Simulation summary

Task: estimate the SevenNet-l3i5 (machine-learned potential) result for neutral interstitial O in K₂ZnF₄ (#139) (35-atom cell, from the pure elements).
Answer: ΔEf 2.52 eV